According to r²SCAN+rVV10, orthorhombic Pb2SnO4 (lead-tin yellow type I) in #55 has a density of 8.27 g/cm³, an energy above competing phases of -18 meV/atom and a cohesive energy of 4.59 eV/atom.

At the r²SCAN level, triclinic BaIn2ZrSe6 in #2 shows a density of 5.01 g/cm³, an energy above competing phases of 44 meV/atom and a cohesive energy of 4.09 eV/atom.

At the PBEsol+DMFT at 600 K, paramagnetic level, monoclinic MnAl3N4 in #8 (double counting: following, kelvin: 600) shows a paramagnet's gap by DMFT of 0.0 eV, a paramagnet's largest lasting local moment along one axis by DMFT of 3.80 μB and a largest instantaneous local moment along one axis by DMFT of 3.94 μB.

According to HSE, rhombohedral Mg2Ti3O8 in #166 has a Young's modulus in HSE06 of 169 GPa, a shear modulus in HSE06 of 68 GPa, a bulk modulus in HSE06 of 107 GPa and a Young's modulus over density of 47.8 GPa cm³/g.

At the GGA-PBEsol level, Hf3V2C2 in I4/mmm shows a bulk modulus of 164 GPa.

According to r²SCAN, monoclinic Y5Ni2 in #15 has a density of 5.20 g/cm³, an energy above competing phases of 6 meV/atom, a cohesive energy of 4.50 eV/atom and a states at Fermi level of 1.12 per eV per atom.

According to r²SCAN, orthorhombic MgCuAs in #62 has a shear modulus of 43 GPa and a Young's modulus of 112 GPa.

At the r²SCAN level, Lu4O5 in I212121 shows an energy of formation of -3.5 eV/atom.

According to r²SCAN, orthorhombic Li5Fe3Co2RuAs6 in #25 has a largest atomic moment of 2.80 μB, a magnetisation of 0.00 T, a size of the spin polarisation at Fermi level of 0.00 % and a lead of parallel spins over the best other order of -101 meV per magnetic atom.

According to r²SCAN+rVV10, rhombohedral SrLa3SbSe4 in #146 has a net moment of 0.0 μB/atom.

At the r²SCAN+U+rVV10 level, triclinic CrVF8 in #2 shows an energy of formation of -2.9 eV/atom.

At the r²SCAN level, monoclinic MoP2O6 in #11 shows a volume of 14 Å³/atom.

According to r²SCAN, tetragonal Zr2TaTc4C3 in #139 has a volume of 13 Å³/atom.

According to r²SCAN+rVV10, the (001) tetragonal Hg2AuGaTe4 surface in #121 has an ionization energy of 4.9 eV.

According to r²SCAN+rVV10, BiPtTiO6 in P212121 has a density of 8.40 g/cm³, an energy above competing phases of 69 meV/atom and a cohesive energy of 5.13 eV/atom.

At the r²SCAN+rVV10 level, CuTiSbS4 in Pnma shows a volume of 21 Å³/atom.